Calculated properties

NbRh (P2/m) by GGA-PBEsol → lowest q = 0 optical phonon frequency ν_opt (minus sign if imaginary) 81.09 cm-1